Calculated properties

a (110)-oriented Nb2SiC surface (P4/mmm) (4.8 Å film) was studied in DFT-PBE, where its average nearest-neighbour interatomic distance equals 2.244 angstrom, its extent of the slab's atomic coordinates along the surface normal equals 3.613 angstrom and its minimum distance between any two atoms equals 2.002 angstrom.